Calculated properties

| Crystal | Theory | Remark | Result |
|---|---|---|---|
| Fe0.78B0.13Co0.09 amorphous alloy | DFT (r2SCAN) | a learned potential made the glass; some cells are partly ordered | specific heat capacity in the harmonic approximation at 500 K 0.472 kJ/(kg K); specific heat capacity in the harmonic approximation at 600 K 0.479 kJ/(kg K) |
| a-SnSiOx (Sn:Si = 70:30) | r2SCAN+rVV10 | a learned potential made the glass | specific heat capacity in the harmonic approximation at 500 K 0.519 kJ/(kg K); specific heat capacity in the harmonic approximation at 600 K 0.542 kJ/(kg K) |
| amorphous Si95Al5 oxide | r2SCAN+rVV10 | a learned potential made the glass; the cells have voids | specific heat capacity in the harmonic approximation at 100 K 0.255 kJ/(kg K); specific heat capacity in the harmonic approximation at 150 K 0.407 kJ/(kg K); specific heat capacity in the harmonic approximation at 200 K 0.535 kJ/(kg K); specific heat capacity in the harmonic approximation at 250 K 0.643 kJ/(kg K); specific heat capacity in the harmonic approximation at room temperature 0.735 kJ/(kg K); specific heat capacity in the harmonic approximation at 400 K 0.875 kJ/(kg K) |
| a-GeTeOx (Ge:Te = 46:54) | r2SCAN+rVV10 | a learned potential made the glass | specific heat capacity in the harmonic approximation at 100 K 0.192 kJ/(kg K); specific heat capacity in the harmonic approximation at 150 K 0.272 kJ/(kg K); specific heat capacity in the harmonic approximation at 200 K 0.333 kJ/(kg K); specific heat capacity in the harmonic approximation at 250 K 0.379 kJ/(kg K); specific heat capacity in the harmonic approximation at room temperature 0.415 kJ/(kg K); specific heat capacity in the harmonic approximation at 400 K 0.463 kJ/(kg K) |
| amorphous Sn59In27Ga14 oxide | r2SCAN+rVV10 | a learned potential made the glass | specific heat capacity in the harmonic approximation at 100 K 0.160 kJ/(kg K); specific heat capacity in the harmonic approximation at 150 K 0.239 kJ/(kg K); specific heat capacity in the harmonic approximation at 200 K 0.300 kJ/(kg K); specific heat capacity in the harmonic approximation at 250 K 0.346 kJ/(kg K); specific heat capacity in the harmonic approximation at room temperature 0.380 kJ/(kg K); specific heat capacity in the harmonic approximation at 400 K 0.423 kJ/(kg K) |
| amorphous B52N21H17Si10 at 1.729 g/cm³ | r2SCAN+rVV10 | a learned potential made the glass | specific heat capacity in the harmonic approximation at 100 K 0.241 kJ/(kg K); specific heat capacity in the harmonic approximation at 150 K 0.436 kJ/(kg K); specific heat capacity in the harmonic approximation at 200 K 0.640 kJ/(kg K); specific heat capacity in the harmonic approximation at 250 K 0.835 kJ/(kg K); specific heat capacity in the harmonic approximation at room temperature 1.01 kJ/(kg K); specific heat capacity in the harmonic approximation at 400 K 1.29 kJ/(kg K) |
| amorphous Ti53Ta30Nb11Si6 oxide | r2SCAN+rVV10 | a learned potential made the glass | specific heat capacity in the harmonic approximation at 100 K 0.174 kJ/(kg K); specific heat capacity in the harmonic approximation at 150 K 0.271 kJ/(kg K); specific heat capacity in the harmonic approximation at 200 K 0.349 kJ/(kg K); specific heat capacity in the harmonic approximation at 250 K 0.409 kJ/(kg K); specific heat capacity in the harmonic approximation at room temperature 0.453 kJ/(kg K); specific heat capacity in the harmonic approximation at 400 K 0.513 kJ/(kg K) |
| amorphous B52P22Al18Li8 oxide | r2SCAN+rVV10 | a learned potential made the glass | specific heat capacity in the harmonic approximation at 500 K 1.12 kJ/(kg K); specific heat capacity in the harmonic approximation at 600 K 1.20 kJ/(kg K) |
| a-Ge0.4S0.34Se0.26 | r2SCAN+rVV10 | a learned potential made the glass | specific heat capacity in the harmonic approximation at 100 K 0.247 kJ/(kg K); specific heat capacity in the harmonic approximation at 150 K 0.310 kJ/(kg K); specific heat capacity in the harmonic approximation at 200 K 0.345 kJ/(kg K); specific heat capacity in the harmonic approximation at 250 K 0.366 kJ/(kg K); specific heat capacity in the harmonic approximation at room temperature 0.379 kJ/(kg K); specific heat capacity in the harmonic approximation at 400 K 0.393 kJ/(kg K) |
| amorphous Ga87Sn13 oxide | r2SCAN+rVV10 | a learned potential made the glass | specific heat capacity in the harmonic approximation at 500 K 0.559 kJ/(kg K); specific heat capacity in the harmonic approximation at 600 K 0.579 kJ/(kg K) |
| a-Nb0.4Ta0.3Ti0.3O2.35 | r2SCAN+rVV10 | a learned potential made the glass | specific heat capacity in the harmonic approximation at 100 K 0.174 kJ/(kg K); specific heat capacity in the harmonic approximation at 150 K 0.265 kJ/(kg K); specific heat capacity in the harmonic approximation at 200 K 0.335 kJ/(kg K); specific heat capacity in the harmonic approximation at 250 K 0.389 kJ/(kg K); specific heat capacity in the harmonic approximation at room temperature 0.429 kJ/(kg K); specific heat capacity in the harmonic approximation at 400 K 0.481 kJ/(kg K) |
| a-Sb0.45S0.36Ge0.19 | r2SCAN+rVV10 | a learned potential made the glass | specific heat capacity in the harmonic approximation at 100 K 0.207 kJ/(kg K); specific heat capacity in the harmonic approximation at 150 K 0.249 kJ/(kg K); specific heat capacity in the harmonic approximation at 200 K 0.272 kJ/(kg K); specific heat capacity in the harmonic approximation at 250 K 0.284 kJ/(kg K); specific heat capacity in the harmonic approximation at room temperature 0.292 kJ/(kg K); specific heat capacity in the harmonic approximation at 400 K 0.300 kJ/(kg K) |